DFT-HSE06 gives Sc2Se (P4/nmm, No. 129) a computed band gap of 0.0 eV.
DFT-HSE06 gives MgZnSe2 (R3m, No. 160) ((0001) biaxial strain, ε = -1.5%) a computed band gap of 2.8 eV.
Measurements on Se (trigonal) at ambient pressure find a band gap of 1.8 eV (300 K, direct). LC-ωPBE predicts that Se (C2/m, No. 12) (at 1 GPa) has a computed band gap of 4.3 eV.
DFT-r2SCAN predicts that Cs3SO4H (P-43m, No. 215) (in the unit cell of Cs3SO4F) has a computed band gap of 3.1 eV.
Experiment gives BeO (wurtzite, P63mc) a band gap of 10.59 eV. DFT-HSE06 predicts that BeO (F-43m, No. 216) has a computed band gap of 8.7 eV.
evGW0@PBEsol gives InAl3P2Sb2 (P-4m2, No. 115) a computed band gap of 1.8 eV.
DFT-r2SCAN predicts that K4HClBr2 (P2/m, No. 10) ((001) biaxial strain, ε = +1.5%) has a computed band gap of 4.3 eV.
HISS gives Rb3TaSe2Po2 (Fmm2, No. 42) a computed band gap of 2.3 eV.
DFT-HSE06 gives Al6BAs7 (R3m, No. 160) (in the unit cell of Al6BP7) a computed band gap of 1.4 eV.
PBEsol+DMFT gives VAu (P4/nmm, No. 129) (at 8 GPa) a computed band gap of 0.0 eV.
DFT (LDA) gives SrSc2O4 (Ama2, No. 40) a computed band gap of 3.4 eV.
When AlPO4 (phase not stated) is measured, the optical gap is 8.1 eV. GW (G0W0 from HSE06) gives AlPO4 (Cmcm) a computed band gap of 8.9 eV.
r²SCAN-L predicts that Cu2GeTe3 (Imm2, No. 44) has a computed band gap of 0.0 eV.
DFT-HSE06 predicts that Ba2Sb (Fm-3m, No. 225) (in the unit cell of Ba2As) has a computed band gap of 0.0 eV.
DSH+SOC gives Cd4Hg2Se2TeS3 (C2, No. 5) (at 2 GPa) a computed band gap of 1.3 eV.
DFT-HSE06 gives NH4I (Imm2, No. 44) (in the unit cell of NH4At) (remark: doubtful: the pseudopotential, basis or grid may have caused an error) a computed band gap of 7.8 eV.
rVV10 predicts that GeTeI (P-1) (remark: doubtful: it relaxed to a cell whose proportions differ from the given one's by over 8%) has a computed band gap of 0.0 eV.
DFT-r2SCAN gives Ti3Ir2Ge3 (P-62m) a computed band gap of 0.0 eV.
DSH predicts that Na4Ag2Br5Cl (Cmmm, No. 65) has a computed band gap of 5.0 eV.
GLLB-SC predicts that NaHSe (I4mm, No. 107) has a computed band gap of 4.5 eV.
DFT-HSE06 predicts that CsRbSbF5 (Amm2, No. 38) ((100) biaxial strain, ε = +0.8%) has a computed band gap of 6.1 eV.
DFT-r2SCAN predicts that Al4P3As (R3m, No. 160) ((0001) biaxial strain, ε = -0.5%) has a computed band gap of 1.6 eV.
DFT-r2SCAN gives VAu3 (R-3m, No. 166) a computed band gap of 0.0 eV.
Experimentally, WSe2 (P63/mmc) has a band gap of 1.2 eV (n-type). DD-RSH-CAM predicts that 2H-WSe2 (P63/mmc) has a computed band gap of 1.5 eV.